First-principles data

RhIrB in P21/m by r²SCAN → minimum rhodium–boron bond distance d_min 2.10 Å, minimum iridium–boron bond distance d_min 2.12 Å
Rb2BaBi2O7 in I4/mmm by r²SCAN → theoretical bandgap 0.00 eV
MgRu2As2 in I4/mmm by r²SCAN → CIELAB lightness L* 74, a* coordinate in CIELAB color space -7, CIELAB yellow-blue coordinate b* 4, chroma C* 8
LaTiNbGe2 in I-4m2 by r²SCAN → d ln μ/d ln V of the magnetic moment μ 1.37, bulk modulus (K) 104 GPa
C18H32CuN2O16 in P-1 by HSE → theoretical bandgap 4.43 eV
MnCoPt2 in P4/mmm by r²SCAN → largest sphere-integrated spin magnetic moment 3.94 Bohr magnetons
Sc2CuSi3 in Fmmm by r²SCAN → elastic stiffness C44 83.6 GPa, elastic stiffness C55 68.0 GPa, elastic stiffness C66 67.3 GPa
NaMn2H2Si3BO11 in P-1 by r2SCAN+U → elastic stiffness C24 -3.0 GPa, elastic stiffness C25 -2.9 GPa, elastic stiffness C26 -4.7 GPa, elastic stiffness C34 -13.5 GPa, elastic stiffness C35 -9.3 GPa, elastic stiffness C36 4.8 GPa
MgHf5Pd6 in Immm by r²SCAN → Hf 5d electron count per atom (filled states) 2.9, EF-referenced center of mass of the occupied Hf 5d partial DOS -2.87 eV, Pd 4d electron count per atom (filled states) 9.2, EF-referenced center of mass of the occupied Pd 4d partial DOS -4.03 eV
alpha-tin difluoride in C2/c by r²SCAN → bulk elastic modulus 18 GPa [measured: bulk modulus 17.19 GPa (monoclinic, single crystal, 293 K, adiabatic, Hill average of single-crystal constants, ultrasonic pulse)]
Zr2FeRh in P4/mmm by r²SCAN → volume-normalised absorption cross-section of a small spherical particle in water over 400–700 nm 15 μm²/μm³, volume-normalised absorption cross-section of a small spherical particle in water over 700–1350 nm 4.3 μm²/μm³
CaAlSiO4F in C2/c by r²SCAN → hydrostatic pressure coefficient of the energy gap 55.7 meV/GPa, theoretical bandgap volume deformation potential αV -7.49 eV, theoretical volume deformation potential of the minimum direct band gap -7.49 eV, bulk modulus (K) 134 GPa